First-principles data

Task: estimate the PBEsol result for Ra2Sn (Fm-3m).
Answer: electronic density of states near the Fermi level (within about 0.2 eV) 0.399 states/eV per atom and average Fermi velocity 1.941 10⁵ m/s

Q: What does HSE06 give for the YLa2Mg(100) surface (C2/m, No. 12) (film thickness 13.1 Å)?
A: The electronic density of states near the Fermi level (within about 0.2 eV) is 0.969 states/eV per atom.

Q: What does PBEsol give for Sc4Pd2AgIn (R-3m)?
A: The electronic density of states near the Fermi level (within about 0.2 eV) is 0.694 states/eV per atom, the Hill-averaged shear modulus G_H is 33.73 GPa, the VRH-averaged elastic modulus E is 91.16 GPa, the C11 is 151.6 GPa, the C12 is 85.28 GPa and the C13 is 71.68 GPa.

Task: estimate the PBEsol result for orthorhombic WP2.
Answer: electronic density of states near the Fermi level (within about 0.2 eV) 0.182 states/eV per atom